Compound & System & Method & Remark & ΔE$_{rxn}$ (separated reactants → separated products) [eV] \\
\hline
amorphous HfO2 with 6.7 OH per nm² & reaction O-H* + GaCl3 → O-GaCl2* + HCl, 1.19 nm² cell & r²SCAN+rVV10 & not checked against measurements; one patch of a glass that a learned potential made & -0.84 \\